Q: What does DD-r2SCANH give for CaMgAlPN4 (P31)?
A: The excess of the least direct gap over the band gap by DD-r2SCANH is 0.20 eV.

Task: estimate the DD-r2SCANH with spin-orbit coupling result for HfMgN₂ (R3̄m).
Answer: excess of the least direct gap over the band gap by DD-r2SCANH 1.21 eV

Task: estimate the DD-r2SCANH with spin-orbit coupling result for BaTa2O6 (P-31m).
Answer: excess of the least direct gap over the band gap by DD-r2SCANH 0.18 eV

Task: estimate the DD-r2SCANH with spin-orbit coupling result for Bi₂CaO₆ (P3̄1m).
Answer: excess of the least direct gap over the band gap by DD-r2SCANH 0.17 eV

Task: estimate the DD-r2SCANH result for 27R-carborundum.
Answer: excess of the least direct gap over the band gap by DD-r2SCANH 1.28 eV

Q: What does DD-r2SCANH with spin-orbit coupling give for Lu2SiO4(SO4) (I-4m2)?
A: The excess of the least direct gap over the band gap by DD-r2SCANH is 0.00 eV.

Task: estimate the DD-r2SCANH with spin-orbit coupling result for AlGaSb₂ (P4̄m2).
Answer: excess of the least direct gap over the band gap by DD-r2SCANH 0.00 eV

Q: What does DD-r2SCANH with spin-orbit coupling give for Cs₃CuO₂₄U₄V₄ (P1)?
A: The excess of the least direct gap over the band gap by DD-r2SCANH is 0.00 eV.

Q: What does DD-r2SCANH with spin-orbit coupling give for MoSe₂ (molybdenum(IV) selenide) (P31m)?
A: The excess of the least direct gap over the band gap by DD-r2SCANH is 0.07 eV.

Task: estimate the DD-r2SCANH with spin-orbit coupling result for IrPS (P2₁3).
Answer: excess of the least direct gap over the band gap by DD-r2SCANH 0.53 eV

Q: What does DD-r2SCANH with spin-orbit coupling give for Ag₂CuTaTe₄ (P4̄2m)?
A: The excess of the least direct gap over the band gap by DD-r2SCANH is 0.51 eV.

Task: estimate the DD-r2SCANH with spin-orbit coupling result for LiLuO2 (I41/amd).
Answer: excess of the least direct gap over the band gap by DD-r2SCANH 0.00 eV